DFT results

Q: What does HSE06 give for Hg<sub>Hf</sub> in baddeleyite-type HfO<sub>2</sub> (charge -1, spin 1/2, about C1 symmetry, nucleus: O with 3 Hf at 2.14 to 2.21 Å and 1 Hg at 2.21 Å, 4.36 Å from the atom with the most spin)?
A: The p-projected spin magnetization within the atom's PAW sphere is 0.079 electrons.